We ran SG4 on the GeO6Ti2(0 1 0) surface [C2/c, no. 15] (12.3 Å thick film) (remark: doubtful: it includes the strain energy of another functional's geometry) and found that its E_surf is 1.42 J/m^2.

We ran LDA on GeTiY [I4/mmm, no. 139] and found that its calculated band-gap energy is 0.00 eV.

When AuPd2Pt9 [P4/mmm, no. 123] is calculated with r2SCAN, the lattice constant a is 3.952 angstrom and the c is 11.81 angstrom.

We ran HSE06+D3(BJ) on the Te_Se defect (site 7 of 7) in ordered Hf0.75Zr0.25S0.25Se1.75 [P3m1, no. 156] (site fraction 1/21) and found that its calculated largest spacing between adjacent energy levels near the Fermi level is 0.724 eV and its calculated E_LUMO − E_HOMO is 0.724 eV.

We ran HSE06 on the Sn_Pb defect in galena (PbS) [Fm-3m, no. 225] (x_Sn = 12.5%) (remark: doubtful: the cell, or its vacuum, may be too small for this result) and found that its calculated largest spacing between adjacent energy levels near the Fermi level is 0.382 eV and its calculated E_LUMO − E_HOMO is 0.382 eV. As measured, undoped PbS (Fm-3m) has a band gap of 0.41 eV (direct).

We ran r2SCAN on the (11-20) surface of Ga2Al2N3P [R3m] (6.5 Å film) and found that its EA is 3.64 eV.

When a neutral H interstitial in MnFeBr4 [R-3m] (24-atom cell, from the pure elements) is calculated with r2SCAN (remark: doubtful: it includes the strain energy of another functional's geometry), the formation energy E_f is 1.19 eV.

We ran r2SCAN on the Tl_i⁰ defect in F6GaNiTl [P312, no. 149] (27-atom supercell) and found that its maximum change in position of a host atom is 0.338 angstrom.

When W4Pt4Ag3Au [I4mm] is calculated with EAM (force field), the mean atomic volume is 16.3 Å3/atom.

When CaCdHP [P63mc, no. 186] is calculated with PET-MAD-S 1.6 (machine-learned potential) (remark: without LO-TO splitting), the top zone-centre optical mode is 1364 cm⁻¹.

When the (11-20) surface of Au6AgSn8 [R-3] (8.1 Å film) is calculated with HISS (remark: doubtful: it includes the strain energy of another functional's geometry), the E_surf is 0.57 J/m^2.

We ran HSE03 on the Lu_Ta defect in Ba2BiO6Ta [R-3, no. 148] (site fraction 1/4) (remark: doubtful) and found that its M_tot per cell is 0.250 Bohr magnetons and its largest local magnetic moment (spin contribution) is 0.029 Bohr magnetons.

We ran PET-MAD-S 1.6 (machine-learned potential) on AsCdNa [Pnma, no. 62] and found that its heat of formation is -0.51 eV per atom.

We ran HSE06 on the AgPd2Sn(1 1 0) surface [Fm-3m, no. 225] (6.8 Å thick film) and found that its E_vac − EF is 4.54 eV.

When the N_O defect (site 4 of 4) in Ba2O9V5 [P4/mmm, no. 123] (site fraction 1/18) is calculated with r2SCAN, the lattice constant a is 3.924 angstrom, the c is 11.73 angstrom, the average bond length at the dopant site (3 nearest neighbors) is 1.888 angstrom and the ΔV/V (per-atom volumes) is 0.252 %.

When Fe4CoGa2 [R-3m] is calculated with r2SCAN (remark: doubtful), the incompressibility is 148 GPa.